{"formula": "Ni2Se3", "sg": "R-3c", "case": "(10-11) surface, 7.5 Å film", "xc": "PBEsol", "DOS near EF (about ±0.2 eV) [states/eV per atom]": 0.717}
{"formula": "Cu2NiMo", "sg": "P4mm", "case": "(1 1 0) facet, slab thickness = 9.1 Å", "xc": "LDA", "remark": "doubtful: it includes the strain energy of another functional's geometry", "surface energy σ [J/m2]": 2.58}
{"formula": "Sn3Mg4Ca", "sg": "P4/mmm", "case": "neutral Ca-on-Sn antisite (CaSn) (8-fold site), periodic cell with 32 atoms", "xc": "PBEsol", "DOS near EF (about ±0.4 eV) [states/eV per atom]": 0.386}
{"formula": "Pd6Ba2BAs", "sg": "C2/m", "case": "neutral H interstitial (H_i), 30-atom simulation cell, with respect to the elemental phases", "xc": "PBEsol", "ΔEf [eV]": -0.19}
{"formula": "GaY8Te4S3", "sg": "R-3m", "case": "Te-site P (PTe) (site 1 of 2), site fraction 1/8", "xc": "PBEsol", "DOS near EF (about ±0.4 eV) [states/eV per atom]": 0.393}
{"formula": "Tl3Cs2IBr4", "sg": "Cm", "xc": "HSE06", "average volume per atom [Å³/atom]": 45.0}
{"formula": "Al4NP3", "sg": "R3m", "xc": "r²SCAN", "elastic stiffness c13 [GPa]": 55.82, "elastic stiffness c33 [GPa]": 228.0, "elastic stiffness c44 [GPa]": 46.76, "Voigt-Reuss-Hill Poisson ratio ν_VRH": 0.296, "theoretical Vickers hardness (Hv, empirical model) [GPa]": 7.268, "speed of sound (longitudinal, polycrystalline) [km/s]": 8.152}
{"formula": "Ni3CoFe", "sg": "I4mm", "case": "(1 1 0) facet, slab thickness = 5.2 Å", "xc": "r2SCAN+rVV10", "workfunction [eV]": 4.76}
{"formula": "hafnium zirconate", "sg": "I41md", "case": "Hf-site Ta (TaHf), site fraction 1/4", "xc": "HSE06", "remark": "doubtful", "largest on-site spin moment [μ_B]": 0.485}
{"formula": "Nb2SrBa3O9", "sg": "P-3m1", "case": "Nb-site Lu (LuNb), site fraction 1/4", "xc": "vdW-DF2", "M_tot per cell [μ_B]": 1.997, "largest on-site spin moment [μ_B]": 0.630}
{"formula": "In2Al2N3P", "sg": "P3m1", "case": "(11-20) surface, 8.5 Å film", "xc": "TM", "EA [eV]": 4.17}
{"formula": "SnIn2ZnO6", "sg": "R3", "case": "neutral Zn-on-In antisite (ZnIn) (site 1 of 2), periodic cell with 40 atoms", "xc": "HISS", "computed largest Eg near the Fermi energy [eV]": 3.378, "computed E_gap (HOMO-LUMO) [eV]": 0.000, "M_tot per cell [μ_B]": 1, "largest on-site spin moment [μ_B]": 0.157}